{"compound": "monoclinic PdPtBi₂O₈", "space_group": "P2/m", "system": "on the lattice of NiPtBi2O8", "method": "hybrid DFT (HSE06)", "calculated energy gap [eV]": 0.0}